Relaxed structures from a DFT study of interstitial Cu at the perfect screw dislocation in InP (F-43m)

They can include metastable forms and reference structures, such as a clean host or a free molecule. Learned potentials proposed many of the starting structures, and made any amorphous part.

The defect in the dipole's cell (CuIn288P288, charge -3), relaxed in r2SCAN:
577
Lattice="22.1075 -20.4519 2.0873 21.4886 20.4519 -2.0897 0 0 16.707" pbc="T T T"
In 31.323 10.65 -1.004
P 14.396 9.719 -0.825
P 28.899 9.839 -0.79
In 14.387 7.159 -0.726
In 16.801 10.586 -0.651
P 19.253 6.364 -0.554
P 26.497 6.422 -0.594
P 21.651 9.799 -0.574
In 24.06 10.676 -0.608
P 16.8 13.144 -0.626
In 26.464 14.121 -0.628
In 21.656 7.241 -0.523
P 24.054 13.234 -0.538
In 19.204 14.017 -0.517
P 19.176 16.57 -0.361
In 21.574 17.455 -0.32
In 24.171 0.448 -0.042
In 42.349 0.407 0.025
P 21.467 20 -0.019
In 5.942 0.496 0.109
P 26.742 -3.808 0.42
In 14.7 -3.081 0.414
P 5.901 3.046 0.415
In 29.153 -2.92 0.517
In 31.236 0.506 0.515
In 37.394 3.736 0.463
P 34.994 2.839 0.675
In 8.298 3.921 0.676
P 12.351 -4.031 0.817
P 8.307 6.477 0.77
P 31.632 -7.213 0.852
In 12.291 -6.548 0.853
In 32.546 7.237 0.933
P 10.751 9.784 0.998
In 10.744 7.218 1.105
P 32.55 9.799 1.05
P 9.841 -7.245 1.212
In 34.029 -6.351 1.201
In 13.176 10.588 1.224
P 33.988 -3.768 1.264
P 13.24 2.892 1.343
In 30.119 3.977 1.348
P 30.104 6.514 1.267
In 27.696 10.722 1.323
P 15.625 6.325 1.393
P 27.702 13.282 1.424
In 15.582 14.001 1.448
P 11.144 -0.603 1.526
In 18.03 7.193 1.519
In 25.285 7.287 1.494
P 18.027 9.753 1.45
P 25.284 9.846 1.469
In 20.433 10.626 1.517
In 36.416 -3.026 1.612
In 7.353 -2.864 1.582
In 15.64 3.763 1.56
P 22.878 6.409 1.574
P 20.427 13.183 1.565
In 22.833 14.062 1.571
P 4.947 -3.776 1.655
P 20.501 2.963 1.728
P 27.736 3.017 1.667
In 22.895 3.851 1.732
P 22.801 16.614 1.742
In 13.473 0.375 1.934
P 36.241 -0.479 1.966
In 20.598 0.416 2.041
P 18.227 -0.482 2.064
P 25.307 -0.418 2.109
P 7.188 -0.343 2.131
In 38.675 0.376 2.084
In 2.351 0.455 2.099
In 27.679 0.451 2.059
P 20.799 -17.495 2.408
In 23.2 -16.606 2.413
P 23.099 -3.844 2.398
In 18.288 -3.028 2.379
P 15.9 -3.915 2.518
In 25.497 -2.955 2.456
P 38.647 2.916 2.511
In 4.71 3.874 2.522
P 23.178 -14.049 2.566
In 18.325 -13.272 2.613
In 25.587 -13.177 2.643
In 20.735 -9.834 2.618
P 20.729 -7.277 2.565
In 23.133 -6.397 2.569
P 15.916 -14.149 2.729
P 18.328 -10.712 2.678
P 25.588 -10.615 2.67
P 28.002 -7.172 2.72
In 15.899 -6.462 2.667
P 30.449 -3.744 2.711
In 27.996 -9.73 2.807
In 11.062 -2.973 2.788
P 9.552 3.189 2.785
In 13.487 -9.854 2.903
P 13.495 -7.306 2.949
In 30.426 -6.318 2.897
In 33.774 3.801 2.853
In 9.43 0.645 2.966
P 33.778 6.367 2.973
P 11.986 6.363 3.236
In 31.334 10.707 3.174
P 35.288 -7.308 3.263
In 8.637 -6.3 3.344
In 31.207 0.67 3.323
P 14.399 9.742 3.345
In 32.843 -2.997 3.448
P 31.332 3.21 3.448
In 12.001 3.792 3.353
In 14.403 7.183 3.449
In 28.886 7.349 3.378
P 28.903 9.9 3.4
P 8.665 -3.731 3.549
In 16.806 10.6 3.522
P 16.805 13.159 3.545
In 26.47 14.115 3.549
P 19.256 6.359 3.629
P 26.491 6.454 3.585
P 21.655 9.796 3.608
In 24.064 10.673 3.574
P 24.059 13.23 3.643
P 37.683 -3.897 3.668
P 16.882 2.924 3.7
In 26.501 3.895 3.722
In 21.66 7.237 3.659
In 19.211 14.028 3.657
In 40.08 -3.022 3.827
In 3.716 -2.947 3.792
P 24.103 3.011 3.844
In 19.28 3.8 3.796
P 19.192 16.583 3.814
In 21.593 17.468 3.859
P 14.587 -0.514 4.094
P 39.987 -0.474 4.108
In 16.974 0.384 4.1
P 3.536 -0.413 4.157
P 21.769 -0.447 4.168
P 28.983 -0.34 4.166
In 5.917 0.449 4.248
In 35.259 0.381 4.207
In 42.378 0.411 4.174
In 24.129 0.464 4.162
P 21.494 20.015 4.152
P 24.412 -17.45 4.486
In 19.567 -16.66 4.522
P 19.493 -3.879 4.486
In 21.885 -2.993 4.463
In 19.515 -6.43 4.647
P 26.739 -3.783 4.591
In 14.643 -3.046 4.578
P 5.948 3.018 4.582
P 19.551 -14.1 4.685
P 26.796 -14.019 4.738
In 21.959 -13.22 4.663
P 21.956 -10.66 4.709
In 24.366 -9.784 4.747
P 17.117 -7.307 4.748
P 24.36 -7.224 4.678
In 29.139 -2.871 4.677
P 32.949 -0.612 4.686
In 37.427 3.775 4.652
In 14.709 -13.272 4.849
In 17.118 -9.858 4.779
In 26.768 -6.342 4.777
P 35.03 2.891 4.846
In 29.2 -13.149 4.926
P 29.204 -10.596 4.915
In 8.34 3.963 4.882
P 14.713 -10.72 4.951
P 31.639 -7.253 5.022
In 12.246 -6.331 5.014
P 12.215 -3.757 4.96
P 8.312 6.501 4.957
In 31.635 -9.813 5.139
In 32.541 7.249 5.105
P 10.754 9.773 5.181
P 32.548 9.811 5.219
In 10.759 7.207 5.291
P 9.843 -7.182 5.394
In 34.088 -6.56 5.363
P 34.15 -4.038 5.406
P 30.098 6.525 5.448
In 13.185 10.55 5.428
P 13.239 2.856 5.501
In 30.07 3.984 5.533
In 27.686 10.746 5.515
P 15.621 6.324 5.57
P 18.024 9.758 5.625
P 27.698 13.297 5.615
In 15.595 13.981 5.637
In 15.617 3.756 5.739
In 18.023 7.197 5.695
In 25.283 7.283 5.688
P 25.284 9.844 5.655
In 20.432 10.634 5.693
P 20.429 13.193 5.743
In 22.839 14.074 5.748
P 4.962 -3.789 5.832
In 36.501 -3.077 5.783
In 7.383 -2.902 5.761
In 9.514 0.5 5.798
P 27.697 3.059 5.83
P 22.877 6.407 5.761
P 20.506 2.963 5.92
In 22.905 3.849 5.929
P 22.822 16.629 5.922
In 13.314 0.295 6.136
P 18.202 -0.473 6.225
P 36.547 -0.538 6.174
In 20.587 0.414 6.238
In 27.697 0.512 6.159
P 7.157 -0.395 6.281
P 25.333 -0.403 6.267
In 2.402 0.448 6.302
In 38.884 0.389 6.266
In 18.262 -3.018 6.548
P 20.799 -17.495 6.583
In 23.202 -16.614 6.593
P 23.105 -3.833 6.581
In 25.503 -2.942 6.636
P 23.18 -14.056 6.744
P 20.729 -7.265 6.746
In 23.134 -6.388 6.748
P 15.872 -3.899 6.672
P 38.681 2.918 6.685
In 4.735 3.857 6.673
In 18.335 -13.253 6.792
In 25.591 -13.186 6.826
P 25.581 -10.627 6.848
In 20.738 -9.821 6.798
In 15.889 -6.445 6.833
P 30.407 -3.819 6.836
P 15.926 -14.118 6.912
P 18.332 -10.695 6.86
P 27.985 -7.209 6.892
P 32.946 -0.623 6.935
P 9.533 2.936 6.911
In 13.48 -9.83 7.044
In 27.994 -9.767 6.988
In 33.742 3.783 7.017
P 13.477 -7.279 7.051
In 30.408 -6.378 7.059
P 33.765 6.355 7.14
In 11.089 -2.902 7.211
P 11.24 -0.399 7.31
In 32.841 -3.155 7.375
P 11.969 6.29 7.414
In 31.327 10.69 7.352
P 35.309 -7.357 7.483
In 8.634 -6.28 7.543
P 31.303 3.1 7.542
In 11.933 3.692 7.491
P 14.394 9.704 7.543
In 14.379 7.141 7.632
In 28.88 7.354 7.557
P 28.895 9.896 7.58
In 16.798 10.579 7.705
P 16.802 13.138 7.735
In 26.473 14.135 7.737
P 8.66 -3.728 7.771
P 19.248 6.365 7.805
P 26.497 6.436 7.775
In 21.652 7.243 7.839
P 21.651 9.803 7.786
In 24.061 10.684 7.752
P 24.06 13.242 7.823
In 19.205 14.019 7.839
P 37.701 -3.919 7.875
P 16.87 2.914 7.879
In 26.528 3.874 7.949
In 40.092 -3.034 8.01
In 3.747 -2.933 7.976
P 24.125 3.001 8.04
In 19.258 3.806 7.972
P 19.187 16.573 8.003
In 21.586 17.46 8.034
In 31.089 0.625 8.15
In 35.147 0.328 8.169
P 14.666 -0.524 8.296
P 28.816 -0.459 8.274
P 40.049 -0.489 8.328
P 3.66 -0.392 8.345
In 17.004 0.367 8.304
P 21.502 20.007 8.334
P 21.816 -0.429 8.365
In 42.416 0.415 8.362
In 24.224 0.455 8.381
In 6.093 0.477 8.483
In 21.886 -2.979 8.644
P 24.428 -17.452 8.662
In 19.588 -16.643 8.704
P 19.485 -3.861 8.659
In 21.966 -13.216 8.838
In 19.507 -6.416 8.824
P 26.732 -3.812 8.762
In 14.654 -3.041 8.771
In 29.151 -2.965 8.847
P 5.935 3.022 8.77
In 37.4 3.736 8.812
P 19.56 -14.089 8.861
P 26.809 -14.032 8.915
P 21.957 -10.66 8.884
In 24.365 -9.79 8.925
P 17.101 -7.288 8.925
P 24.354 -7.234 8.852
In 26.761 -6.363 8.95
In 14.695 -13.255 9.025
In 17.106 -9.845 8.956
P 34.991 2.827 8.988
In 8.37 3.786 9.01
In 29.219 -13.172 9.135
P 14.691 -10.692 9.117
P 29.211 -10.613 9.103
P 8.336 6.374 9.13
P 31.633 -7.247 9.198
In 12.288 -6.452 9.194
P 12.3 -3.946 9.205
In 31.639 -9.812 9.319
In 32.564 7.25 9.283
P 10.749 9.755 9.355
P 32.555 9.807 9.396
In 34.065 -6.477 9.512
P 34.088 -3.926 9.499
In 10.753 7.182 9.453
P 9.848 -7.212 9.569
P 30.12 6.537 9.609
In 13.168 10.579 9.592
P 13.193 2.824 9.694
In 30.154 4.01 9.695
In 27.683 10.708 9.706
P 15.602 6.302 9.756
P 18.013 9.744 9.81
P 25.272 9.836 9.831
P 27.683 13.26 9.794
In 15.569 13.995 9.804
In 36.465 -3.027 9.94
In 15.579 3.727 9.909
P 22.869 6.4 9.934
In 18.006 7.181 9.873
In 25.275 7.279 9.862
In 20.419 10.623 9.872
P 20.414 13.181 9.926
In 22.821 14.062 9.927
P 4.987 -3.763 10.026
In 7.415 -2.839 9.974
P 27.795 3.016 10.024
P 20.49 2.959 10.09
In 22.888 3.843 10.101
P 22.792 16.614 10.104
P 10.985 -0.771 10.192
P 36.375 -0.487 10.28
In 13.268 0.259 10.28
P 18.186 -0.474 10.447
In 2.401 0.447 10.437
In 20.573 0.411 10.421
In 38.769 0.376 10.394
P 25.495 -0.388 10.499
In 27.934 0.461 10.492
P 7.279 -0.327 10.584
P 23.13 -3.825 10.75
In 18.271 -3.019 10.741
P 20.816 -17.49 10.761
In 23.219 -16.606 10.769
In 25.538 -2.938 10.825
P 23.184 -14.05 10.919
P 20.735 -7.264 10.914
In 23.142 -6.381 10.923
P 15.878 -3.892 10.875
In 31.567 0.739 10.872
P 38.654 2.913 10.858
In 4.739 3.861 10.874
In 18.325 -13.264 10.964
In 25.595 -13.189 10.996
P 18.328 -10.703 11.027
P 25.586 -10.627 11.022
In 20.735 -9.822 10.97
In 15.889 -6.438 11.027
P 30.42 -3.792 11.031
P 15.915 -14.145 11.071
P 27.992 -7.198 11.066
In 13.49 -9.837 11.247
In 27.995 -9.755 11.16
In 30.412 -6.354 11.238
P 9.548 3.083 11.21
In 33.819 3.804 11.205
P 13.485 -7.291 11.282
P 33.795 6.367 11.317
In 11.072 -2.961 11.36
In 31.329 10.658 11.532
P 35.273 -7.317 11.644
In 32.87 -3.136 11.566
P 11.981 6.331 11.602
In 8.617 -6.33 11.71
In 9.549 0.557 11.69
P 31.395 3.137 11.724
In 11.978 3.75 11.701
P 14.381 9.747 11.722
In 14.387 7.179 11.808
In 28.909 7.281 11.761
P 28.904 9.839 11.764
P 26.497 6.427 11.939
In 16.792 10.598 11.881
In 24.047 10.662 11.929
P 16.782 13.158 11.909
In 26.45 14.1 11.906
P 37.663 -3.902 12.032
P 8.646 -3.787 11.961
P 19.234 6.344 11.98
In 21.639 7.226 12.011
P 21.639 9.785 11.96
P 24.041 13.218 11.997
In 19.189 14.027 12.015
In 3.711 -2.95 12.142
P 33.136 -0.721 12.058
P 16.837 2.896 12.051
In 19.239 3.782 12.145
In 26.533 3.869 12.082
In 40.06 -3.022 12.183
P 24.127 2.997 12.195
P 19.157 16.582 12.179
In 21.56 17.465 12.213
P 14.45 -0.516 12.538
P 39.981 -0.474 12.474
P 3.523 -0.417 12.531
P 21.828 -0.445 12.508
In 16.868 0.353 12.476
In 24.212 0.449 12.519
In 35.303 0.37 12.526
In 42.373 0.41 12.52
P 21.439 20.011 12.52
In 5.907 0.441 12.619
P 29.346 -0.311 12.68
P 24.435 -17.456 12.837
P 19.508 -3.877 12.832
In 21.903 -2.991 12.814
In 19.568 -16.652 12.869
P 26.794 -3.769 12.944
P 19.553 -14.094 13.034
In 21.961 -13.213 13.011
P 24.372 -7.215 13.026
In 19.522 -6.427 12.999
In 14.649 -3.037 12.961
P 5.943 3.013 12.96
In 37.416 3.759 13.009
P 26.807 -14.03 13.089
P 21.958 -10.654 13.057
In 17.122 -9.856 13.131
In 24.369 -9.776 13.094
P 17.121 -7.305 13.095
In 26.783 -6.328 13.124
In 29.216 -2.863 13.059
In 14.722 -13.27 13.199
P 35.022 2.869 13.216
In 8.333 3.962 13.247
In 29.222 -13.184 13.262
P 14.717 -10.719 13.293
P 29.21 -10.623 13.261
P 8.311 6.501 13.322
P 31.63 -7.249 13.374
In 12.251 -6.436 13.399
P 12.261 -3.884 13.408
In 31.633 -9.809 13.486
In 32.536 7.196 13.462
P 10.748 9.79 13.535
Cu 31.535 -0.271 13.554
In 10.755 7.222 13.636
P 32.544 9.761 13.575
P 9.832 -7.238 13.749
In 34.063 -6.486 13.727
P 34.056 -3.962 13.745
P 30.13 6.354 13.796
In 13.165 10.607 13.791
P 13.192 2.814 13.91
In 30.145 3.761 13.941
P 15.603 6.299 13.926
In 27.681 10.703 13.865
In 18.008 7.181 14.048
In 25.278 7.264 14.032
P 18.013 9.744 13.978
P 25.273 9.824 14.002
In 20.42 10.623 14.045
P 27.676 13.255 13.963
In 15.569 14 13.998
In 36.429 -3.068 14.123
In 7.345 -2.94 14.106
In 15.591 3.725 14.098
P 22.87 6.397 14.104
P 20.416 13.182 14.093
In 22.823 14.064 14.099
P 4.926 -3.804 14.197
P 27.714 3.004 14.187
P 20.499 2.956 14.253
In 22.9 3.841 14.261
P 22.791 16.618 14.271
P 18.208 -0.493 14.541
In 20.585 0.406 14.546
In 9.385 0.586 14.522
P 36.468 -0.539 14.571
P 25.418 -0.41 14.631
In 38.82 0.367 14.627
In 2.34 0.454 14.646
In 27.824 0.459 14.556
P 7.056 -0.438 14.705
In 13.317 0.303 14.703
P 20.798 -17.494 14.929
In 23.202 -16.613 14.931
P 23.127 -3.836 14.928
In 18.281 -3.034 14.901
P 15.895 -3.926 15.026
In 25.531 -2.95 14.986
P 38.67 2.907 15.042
In 4.709 3.879 15.024
P 23.18 -14.054 15.09
In 18.333 -13.26 15.145
In 20.74 -9.825 15.15
P 20.738 -7.269 15.095
In 23.144 -6.39 15.099
In 25.589 -13.18 15.165
P 18.333 -10.702 15.21
P 25.582 -10.621 15.194
P 27.99 -7.201 15.239
In 15.896 -6.475 15.19
P 30.416 -3.806 15.227
P 15.926 -14.129 15.264
In 27.994 -9.757 15.321
In 13.485 -9.893 15.408
P 13.495 -7.347 15.427
In 30.41 -6.355 15.415
P 9.512 3.034 15.359
In 33.701 3.75 15.425
P 32.761 -0.462 15.537
P 33.758 6.327 15.506
In 11.045 -3.135 15.558
In 32.816 -2.97 15.748
P 11.966 6.334 15.774
P 35.263 -7.285 15.869
In 8.611 -6.355 15.887
In 11.934 3.76 15.876
In 28.904 7.282 15.878
P 11.135 -0.607 15.967
P 31.322 2.926 16.034
P 8.607 -3.801 16.119
P 37.641 -3.9 16.233
P 16.886 2.916 16.226
In 3.703 -2.935 16.32
In 19.277 3.808 16.314
In 26.52 3.863 16.282
In 40.041 -3.032 16.373
P 24.112 2.998 16.371
In 34.988 0.338 16.545
In 17.085 0.383 16.63
P 14.753 -0.551 16.677
P 39.968 -0.489 16.716
P 3.552 -0.399 16.702
P 21.785 -0.445 16.675
P 28.899 -0.414 16.744
P 24.409 -17.447 17.012
P 19.495 -3.88 17.009
In 21.89 -2.991 16.984
In 19.576 -16.653 17.051
P 19.558 -14.097 17.214
In 21.964 -13.22 17.187
P 21.958 -10.663 17.237
P 24.359 -7.233 17.207
In 19.514 -6.433 17.176
P 26.798 -14.011 17.264
In 17.106 -9.868 17.311
In 24.367 -9.788 17.275
P 17.111 -7.313 17.277
In 26.768 -6.358 17.301
In 14.69 -13.286 17.385
P 29.208 -10.569 17.447
In 29.196 -13.121 17.468
P 14.694 -10.725 17.486
In 31.641 -9.778 17.672
